1. Cl substituting for Co at the Σ11 (113)[1-10] symmetric tilt grain boundary in fluorite CoSi2, substituting for Co 3.5 Å from the boundary plane, one solute atom per 0.94 nm²: DFT (r2SCAN) (remark: not checked against measurements) E_seg vs. substitutional solute in bulk CoSi₂ (E_seg < 0: segregation favored) 0.83 eV
2. Si substituting for Co at the coincidence interface of Si-terminated CoSi2(111) with Si-terminated 3C-SiC(111), 1.10 nm² per antisite atom, 9:13 surface unit cells, rotation angle 13.9°, misfit strains of 1.5% and 1.5% taken up by SiC: RPBE (remark: not checked against measurements; an idealized interface, with no sites tried inside the SiC) solute segregation energy to the energetically preferred site from a substitutional site in bulk CoSi₂ (negative if bound) -0.18 eV
3. Cu replacing Si at the coincidence-lattice interface between Si-terminated CoSi₂(111) and β-Si₃N₄(0001), most compressed Si site, solute density 1/0.49 nm⁻², coincidence cell 4:1, twist 0°, ε(Si₃N₄) = -1.2%, -1.2%: DFT (r2SCAN) (remark: not checked against measurements; an idealized interface, with no sites tried inside the Si3N4) E_seg vs. substitutional solute in bulk CoSi₂ (E_seg < 0: segregation favored) 0.04 eV
4. P substituting for Co at the coincidence interface of Si-terminated CoSi2(111) with Ta-terminated WC-type TaN(0001), substituting on the most open Co site, one solute atom per 0.86 nm², matched at 7:12 surface cells, rotated by 10.9°, TaN strained by -2.2% and -2.2%: DFT (r2SCAN) (remark: not checked against measurements; an idealized interface, with no sites tried inside the TaN) E_seg vs. substitutional solute in bulk CoSi₂ (E_seg < 0: segregation favored) -0.04 eV
5. Si substituting for Co at the coincidence interface of Si-terminated CoSi2(111) with N-terminated wurtzite AlN(000-1), substituting for Co 2.0 Å from the interface plane, one antisite atom per 1.10 nm², matched at 9:13 surface cells, rotated by 13.9°, AlN strained by 0.7% and 0.7%: DFT (r2SCAN) (remark: not checked against measurements; an idealized interface, with no sites tried inside the AlN) E_seg vs. substitutional solute in bulk CoSi₂ (E_seg < 0: segregation favored) 0.46 eV
6. S substituting for Si at the coincidence interface of Si-terminated CoSi2(111) with two sheets of graphene, one solute atom per 1.10 nm², matched at 3:7 surface cells, rotated by 10.9°, graphene strained by 0.1% and 0.1%: r²SCAN+rVV10 (remark: not checked against measurements; an idealized interface, with no sites tried inside the graphene) solute segregation energy to the energetically preferred site from a substitutional site in bulk CoSi₂ (negative if bound) -1.93 eV
7. S substituting for Si at the coincidence interface of Si-terminated CoSi2(111) with Ru(0001), substituting on the most open Si site, one solute atom per 0.86 nm², matched at 7:13 surface cells, rotated by 5.2°, Ru strained by 2% and 2%: DFT (r2SCAN) (remark: not checked against measurements; an idealized interface, with no sites tried inside the Ru) E_seg vs. substitutional solute in bulk CoSi₂ (E_seg < 0: segregation favored) 0.15 eV